At the HSE06 on r2SCAN+rVV10 geometries level, a slab model of the tetragonal Hf0.5Zr0.5O2 (101) surface (P42/nmc, free-standing, 2 cation layers) (indexed on a 3.6 × 3.6 × 5.2 Å cell, Hf and Zr in alternate planes, with 4 H2O taken up on each face per 45 Å² cell) (remark: not checked against measurements; sensitive to the arrangement of H; the k-mesh can miss a band edge) shows a mean electron affinity χ of the two faces, referenced to the bulk conduction band minimum of 0.73 eV.

At the HSE06 on r2SCAN+rVV10 geometries level, rutile TiO2 with 4 In for Ti and 4 Sb for Ti in 8 formula units (lowest arrangement found, stress-free, space group P-421m) (remark: not checked against measurements) shows a computed band gap of 2.61 eV.

According to PBEsol + Landauer transport, the hcp Ru (10-11)[1-210] symmetrical tilt grain boundary containing Si (substituting for Ru, 1.52 solute atoms per nm²) (remark: the same calculation in r2SCAN missed its lab check on pure metals' clean boundaries; may not be converged) has an excess specific resistance relative to the clean boundary of 0.174 fΩ m², a RA of 0.457 fΩ m², a mean electron reflection probability of 42.5 % and a conductance per area from the Landauer formula of 0.9295 ×10¹⁵ S/m².

According to HSE06, interstitial O next to interstitial O in α-Al2O3 (R-3c) (charge -1, spin 1/2, about C1 symmetry, nucleus: O with 4 Al at 1.83 to 1.99 Å, 2.29 Å from the atom with the most spin) (remark: this charge is never the stable one) has a spin-up minus spin-down p occupation in the atom's PAW sphere of 0.014 electrons.

According to r2SCAN, an O atom (neighbours Ga at 1.85 Å (which has 5 O), Ga at 1.89 Å (5 O), Zn at 1.92 Å (5 O); 3.03 Å from the defect) at an O vacancy holding two H (charge 0; as two H on metals; the missing O was bonded to 1 Ga and 2 Zn; nearest metals Zn at 1.5 Å, Zn at 2.7 Å, Zn at 2.8 Å, Zn at 3.5 Å and Ga at 3.5 Å) in a-InGaZnO4 (remark: such values missed their lab check; a learned potential made the glass; the structure isn't a minimum in HSE06; includes a lasting rearrangement of the glass) has an oxygen-17 quadrupolar coupling C_Q of 5.23 MHz and an EFG tensor asymmetry of 0.26.

At the transition-state theory on HSE06-D3(BJ)//r2SCAN+rVV10 level, the etch step (*N)2(*NH)TiF + H2O(g) → (*N)2TiF(OH)···*NH2 (H2O adding across the Ti-N back bond (to *NH); Ti in place of the reacting Si atom) on β-phase Si3N4 (0001) surface functionalized with NH2 at 6.0 groups/nm² and NH at 6.0 groups/nm² (1.50 nm² cell) (remark: r2SCAN+rVV10 missed its lab check on barriers) shows a log10(r/s⁻¹) for barrier crossing per vacant site from the gas at 1 Torr and 25 °C of -2.4, a log10(r/s⁻¹) for barrier crossing per vacant site from the gas at 1 Torr and 250 °C of -0.7, a log10(r/s⁻¹) for barrier crossing per vacant site from the gas at 1 Torr and 600 °C of 0.3, a log10 of the rate constant in s⁻¹ for reaction from the adsorbed state at 25 °C of 0.0, a log10 of the rate constant in s⁻¹ for reaction from the adsorbed state at 250 °C of 4.8 and a log10 of the rate constant in s⁻¹ for reaction from the adsorbed state at 600 °C of 7.4.

According to PBEsol + dilute-defect thermodynamics, the point defect Ni(i) in NiSi (Pnma) (in an open site, not as a dumbbell, lowest such form found) (remark: not checked against measurements) has an apparent defect formation energy at 300 °C, stoichiometric composition of 1.31 eV, an apparent defect formation energy at 300 °C, 0.2 at.% excess Ni of 0.45 eV and an apparent defect formation energy at 300 °C, 0.2 at.% excess Si of 2.53 eV.

According to RPBE on rescaled r2SCAN geometries, TiAl3 (I4/mmm) has an E_f of -0.39 eV per atom. As measured, TiAl3 (DO22, I4/mmm) has a formation enthalpy of -146.4 kJ/mol, or -0.3793 eV/atom (298 K).

According to ωB97M-V//r2SCAN+rVV10, the reaction GeCl2(g) → GeCl2* (addition to dangling bonds; the Ge atom bridges the two sites) at the two atoms of one dimer (bare Ge and bare Ge) on otherwise chlorine-terminated Si(001) 2x1 surface (2.36 nm² cell) (remark: not checked against measurements) has a ΔE_rxn from the separated reactants to the product of -1.00 eV.

At the scalar-relativistic ωB97M-V level, the isolated neutral Tc–La diatomic system (lowest electronic state found, head-on collision, by centre-of-mass energy) (remark: not checked against measurements) shows a distance of closest approach at 1000 eV of 0.713 Å and a distance of closest approach at 3000 eV of 0.516 Å.

According to ωB97M-V/C-PCM//B3LYP-D4, Ge–Si bond cleavage in Ge(SiH3)(OH)2-SiH3 (a cluster model of SiGe) by F⁻ in aqueous solution (3 further explicit waters, etchant at 1 mol/L, associative path) (remark: this method missed its lab check) has a ΔG(separated reactants → product complex) at 25 °C of -8.1 kJ/mol.

According to CCSD(T)//ωB97X-D3(BJ), the gas-phase ion-pair formation e⁻ + AlMe2(SMe) → AlMe(SMe)⁺ + CH3⁻ + e⁻ (remark: not checked against measurements) has a 0 K thermochemical threshold energy of 9.97 eV.